Computed values

## La2Mn3ZnSn4 (P-4m2, tetragonal)
GGA-PBEsol results
remark: not the ground state
density: 7.309 g/cm³
mean distance to the nearest neighbour: 2.799 Å
lattice constant a: 4.377 Å
lattice constant c: 11.65 Å
mean distance from the Sn site to its 5 nearest neighbours: 2.688 Å